substitutional Nb impurity at a lattice site 4.4 Å beneath the (111) surface of Ir / rev-vdW-DF2 / height of Nb above the clean surface's top atoms: -4.38 Å / displacement of Nb from the lattice site: 0.01 Å / distance from Nb to the nearest Ir: 2.71 Å / Bader charge of Nb: 1.50 e / largest displacement of a host atom: 0.06 Å